| Crystal | Symmetry | System | Functional | Ionization energy [eV] | experimental value |
|---|---|---|---|---|---|
| PtS2 | P-3m1 | sheet, 1 layer | PBEsol | 6.18 | - |
| In5PAs4 | R3m, No. 160 | (11-20) slab, film 4.3 angstroms in thickness | PBE | 5.05 | - |
| LiBO2 (lithium metaborate) | P2_1/c, No. 14 | (010) slab, film 6.6 angstroms in thickness | LAK | 6.76 | - |
| alpha-quartz silicon dioxide | P3_121, No. 152 | (0001) slab, film 9.1 angstroms in thickness | HSE06@PBE | 9.73 | SiO2 (amorphous): ionisation energy 9.4 eV |